First-principles data

an N dangling bond (backed by two Si) near the interface of nitrided SiO2 on Si0.75Ge0.25(110) strained to Si, 0.2 Å into the Si0.75Ge0.25 from interface 2 by HISS (remark: one site in one model; shallow levels aren't counted; the defect moves or rebonds away from this site) => lowest-energy charge state with the Fermi level at the Si0.75Ge0.25 valence band edge 1 e, equilibrium charge state with EF at the conduction band edge of Si0.75Ge0.25 0.00 e